Simulation summary

At the r2SCAN-D4//ωB97X-D3(BJ) level, the gas-phase protolysis Rh(C2H4)2Cp + HI → Rh(C2H4)2I + CpH (remark: the same calculation in ωB97M-V missed its lab check on activation energies; the saddle lies below the separated products) shows a H(TS) − H(separated reactants) at 298 K on the singlet (S = 0) surface of 45.7 kJ/mol.